Sc$_3$MgAg$_4$ (space group R$\bar{3}$m), (11$\bar{2}$3)-oriented surface by r2SCAN → work function 3.50 eV